Calculated properties

formula; space group; functional; c44 [GPa]; Voigt-Reuss-Hill Poisson ratio ν_VRH; longitudinal sound speed in the polycrystalline material [km/s]; shear sound speed (polycrystalline) [km/s]; Debye temperature from elastic wave velocities [K]
CdHgP₄Si₂; I-4, tetragonal; PET-OMat-S (machine-learned potential); 54.63; 0.276; 5.200; 2.893; 343.9
CaIr₃NbTa; I4/mmm, tetragonal; PET-OMat-S (machine-learned potential); 61.79; 0.326; 3.892; 1.978; 254.2